DFT results

- neutral Nb atom interacting with a neutral Pd atom in vacuum, lowest-energy state found, with respect to the isolated atoms: scalar-relativistic PBE0 (remark: not checked against measurements) pair potential V(r) at r = 0.7 Å 920.5 eV, pair potential V(r) at r = 0.8 Å 540.3 eV, pair potential V(r) at r = 0.9 Å 317.9 eV, pair potential V(r) at r = 1 Å 190.9 eV, pair potential V(r) at r = 1.1 Å 116.7 eV, pair potential V(r) at r = 1.2 Å 71.59 eV
- an isolated pair of neutral Sc and Sr atoms, lowest electronic state found, relative to the separate atoms: scalar-relativistic LDA (remark: not checked against measurements) pair potential V(r) at r = 2 Å 2.295 eV, pair potential V(r) at r = 2.2 Å 0.822 eV, pair potential V(r) at r = 2.4 Å 0.141 eV, pair potential V(r) at r = 2.6 Å -0.159 eV, pair potential V(r) at r = 2.8 Å -0.497 eV, pair potential V(r) at r = 3 Å -0.635 eV
- an isolated pair of neutral As and Sn atoms, lowest electronic state found, relative to the separate atoms: scalar-relativistic r2SCAN (remark: not checked against measurements) pair potential V(r) at r = 0.7 Å 799.9 eV, pair potential V(r) at r = 0.8 Å 489.8 eV, pair potential V(r) at r = 0.9 Å 298.5 eV, pair potential V(r) at r = 1 Å 183.4 eV, pair potential V(r) at r = 1.1 Å 114.9 eV, pair potential V(r) at r = 1.2 Å 73.22 eV
- neutral Cu atom interacting with a neutral W atom in vacuum, lowest-energy state found, with respect to the isolated atoms: scalar-relativistic ωB97M-V (remark: not checked against measurements) pair potential V(r) at r = 0.8 Å 415.2 eV, pair potential V(r) at r = 0.9 Å 243.6 eV
- an isolated pair of neutral O and Tl atoms, lowest electronic state found, relative to the separate atoms: scalar-relativistic Hartree-Fock (remark: not checked against measurements) pair potential V(r) at r = 0.5 Å 1017.3 eV, pair potential V(r) at r = 0.6 Å 565.6 eV, pair potential V(r) at r = 0.7 Å 329.1 eV
- neutral Li atom interacting with a neutral Ni atom in vacuum, lowest-energy state found, with respect to the isolated atoms: scalar-relativistic LDA (remark: not checked against measurements) pair potential V(r) at r = 0.07 Å 10357.2 eV, pair potential V(r) at r = 0.1 Å 6075.9 eV, pair potential V(r) at r = 0.125 Å 4251.1 eV, pair potential V(r) at r = 0.15 Å 3114.3 eV, pair potential V(r) at r = 0.2 Å 1800.6 eV, pair potential V(r) at r = 0.25 Å 1105.5 eV
- neutral Fe atom interacting with a neutral Zr atom in vacuum, lowest-energy state found, with respect to the isolated atoms: scalar-relativistic LDA (remark: not checked against measurements) pair potential V(r) at r = 0.6 Å 937.5 eV, pair potential V(r) at r = 0.7 Å 519.9 eV, pair potential V(r) at r = 0.8 Å 284.0 eV, pair potential V(r) at r = 0.9 Å 158.5 eV, pair potential V(r) at r = 1 Å 89.38 eV, pair potential V(r) at r = 1.1 Å 49.41 eV
- neutral Na atom interacting with a neutral Cu atom in vacuum, lowest-energy state found, with respect to the isolated atoms: scalar-relativistic CCSD(T) (remark: not checked against measurements) pair potential V(r) at r = 0.15 Å 10726.1 eV, pair potential V(r) at r = 0.2 Å 6122.2 eV, pair potential V(r) at r = 0.25 Å 3895.3 eV, pair potential V(r) at r = 0.3 Å 2578.6 eV, pair potential V(r) at r = 0.35 Å 1730.7 eV, pair potential V(r) at r = 0.4 Å 1197.6 eV
- neutral Ni atom interacting with a neutral Sr atom in vacuum, lowest-energy state found, with respect to the isolated atoms: scalar-relativistic Hartree-Fock (remark: not checked against measurements) pair potential V(r) at r = 1.2 Å 44.87 eV, pair potential V(r) at r = 1.3 Å 29.67 eV, pair potential V(r) at r = 1.4 Å 20.18 eV, pair potential V(r) at r = 1.5 Å 14.33 eV, pair potential V(r) at r = 1.6 Å 10.78 eV, pair potential V(r) at r = 1.8 Å 7.242 eV
- neutral Cs atom interacting with a neutral Pt atom in vacuum, lowest-energy state found, with respect to the isolated atoms: scalar-relativistic Hartree-Fock (remark: not checked against measurements) pair potential V(r) at r = 0.9 Å 560.5 eV, pair potential V(r) at r = 1 Å 354.7 eV, pair potential V(r) at r = 1.1 Å 224.7 eV
- an isolated pair of neutral Si and V atoms, lowest electronic state found, relative to the separate atoms: scalar-relativistic Hartree-Fock (remark: not checked against measurements) pair potential V(r) at r = 1 Å 71.15 eV, pair potential V(r) at r = 1.1 Å 45.82 eV, pair potential V(r) at r = 1.2 Å 30.25 eV, pair potential V(r) at r = 1.3 Å 20.00 eV, pair potential V(r) at r = 1.4 Å 13.44 eV, pair potential V(r) at r = 1.5 Å 9.107 eV
- neutral Lu atom interacting with a neutral Ir atom in vacuum, lowest-energy state found, with respect to the isolated atoms: scalar-relativistic CCSD(T) (remark: not checked against measurements) pair potential V(r) at r = 1 Å 266.4 eV
- an isolated pair of neutral Rh and In atoms, lowest electronic state found, relative to the separate atoms: scalar-relativistic Hartree-Fock (remark: not checked against measurements) pair potential V(r) at r = 0.35 Å 8602.9 eV, pair potential V(r) at r = 0.4 Å 5914.5 eV, pair potential V(r) at r = 0.45 Å 4253.7 eV, pair potential V(r) at r = 0.5 Å 3158.6 eV, pair potential V(r) at r = 0.6 Å 1808.9 eV, pair potential V(r) at r = 0.7 Å 1033.9 eV
- neutral Ar atom interacting with a neutral Cs atom in vacuum, lowest-energy state found, with respect to the isolated atoms: scalar-relativistic Hartree-Fock (remark: not checked against measurements) pair potential V(r) at r = 0.25 Å 10165.3 eV, pair potential V(r) at r = 0.3 Å 6668.7 eV, pair potential V(r) at r = 0.35 Å 4501.2 eV, pair potential V(r) at r = 0.4 Å 3170.4 eV, pair potential V(r) at r = 0.45 Å 2317.7 eV, pair potential V(r) at r = 0.5 Å 1745.0 eV
- neutral Cr atom interacting with a neutral Tc atom in vacuum, lowest-energy state found, with respect to the isolated atoms: scalar-relativistic MP2 (remark: not checked against measurements; less sure, as one determinant describes the pair poorly) pair potential V(r) at r = 1.6 Å 1.096 eV
- neutral Na atom interacting with a neutral Tc atom in vacuum, lowest-energy state found, with respect to the isolated atoms: scalar-relativistic ωB97M-V (remark: not checked against measurements) pair potential V(r) at r = 1.8 Å 3.368 eV, pair potential V(r) at r = 2 Å 1.255 eV, pair potential V(r) at r = 2.2 Å 0.136 eV, pair potential V(r) at r = 2.4 Å -0.453 eV
- neutral K atom interacting with a neutral Pb atom in vacuum, lowest-energy state found, with respect to the isolated atoms: scalar-relativistic MP2 (remark: not checked against measurements; lacks spin-orbit coupling, which matters here) pair potential V(r) at r = 1.6 Å 21.38 eV, pair potential V(r) at r = 1.8 Å 10.76 eV, pair potential V(r) at r = 2 Å 5.446 eV, pair potential V(r) at r = 2.2 Å 2.424 eV, pair potential V(r) at r = 2.4 Å 0.623 eV, pair potential V(r) at r = 2.6 Å -0.398 eV
- neutral Ag atom interacting with a neutral I atom in vacuum, lowest-energy state found, with respect to the isolated atoms: scalar-relativistic r2SCAN (remark: not checked against measurements) pair potential V(r) at r = 0.8 Å 698.6 eV, pair potential V(r) at r = 0.9 Å 445.7 eV, pair potential V(r) at r = 1 Å 282.6 eV, pair potential V(r) at r = 1.1 Å 178.5 eV, pair potential V(r) at r = 1.2 Å 113.1 eV, pair potential V(r) at r = 1.3 Å 71.94 eV
- neutral Br atom interacting with a neutral Nb atom in vacuum, lowest-energy state found, with respect to the isolated atoms: scalar-relativistic PBE0 (remark: not checked against measurements) pair potential V(r) at r = 1.3 Å 51.29 eV, pair potential V(r) at r = 1.4 Å 32.64 eV, pair potential V(r) at r = 1.5 Å 20.25 eV, pair potential V(r) at r = 1.6 Å 11.96 eV, pair potential V(r) at r = 1.8 Å 2.632 eV, pair potential V(r) at r = 2 Å -1.727 eV
- neutral W atom interacting with a neutral Pt atom in vacuum, lowest-energy state found, with respect to the isolated atoms: scalar-relativistic ωB97M-V (remark: not checked against measurements) pair potential V(r) at r = 0.45 Å 7597.9 eV, pair potential V(r) at r = 0.5 Å 5336.3 eV, pair potential V(r) at r = 0.6 Å 2699.5 eV, pair potential V(r) at r = 0.7 Å 1477.3 eV, pair potential V(r) at r = 0.8 Å 843.5 eV, pair potential V(r) at r = 0.9 Å 495.2 eV
- neutral Se atom interacting with a neutral In atom in vacuum, lowest-energy state found, with respect to the isolated atoms: scalar-relativistic PBE0 (remark: not checked against measurements) pair potential V(r) at r = 0.3 Å 10027.2 eV, pair potential V(r) at r = 0.35 Å 6773.3 eV, pair potential V(r) at r = 0.45 Å 3384.9 eV, pair potential V(r) at r = 0.5 Å 2425.5 eV, pair potential V(r) at r = 0.6 Å 1354.2 eV, pair potential V(r) at r = 0.7 Å 812.4 eV
- homonuclear pair of neutral argon atoms in isolation, lowest-energy state found, with respect to the isolated atoms: scalar-relativistic Hartree-Fock (remark: the same calculation in r2SCAN missed its lab check on noble gases' repulsion below 80 eV) pair potential V(r) at r = 1.6 Å 17.44 eV, pair potential V(r) at r = 1.8 Å 9.635 eV, pair potential V(r) at r = 2 Å 5.153 eV, pair potential V(r) at r = 2.2 Å 2.694 eV, pair potential V(r) at r = 2.4 Å 1.385 eV, pair potential V(r) at r = 2.6 Å 0.703 eV
- an isolated pair of neutral Cu and Ag atoms, lowest electronic state found, relative to the separate atoms: scalar-relativistic LDA (remark: not checked against measurements) pair potential V(r) at r = 2.2 Å -2.467 eV
- neutral He atom interacting with a neutral In atom in vacuum, lowest-energy state found, with respect to the isolated atoms: scalar-relativistic Hartree-Fock (remark: not checked against measurements) pair potential V(r) at r = 2.2 Å 0.465 eV, pair potential V(r) at r = 2.4 Å 0.270 eV, pair potential V(r) at r = 2.6 Å 0.155 eV, pair potential V(r) at r = 2.8 Å 0.088 eV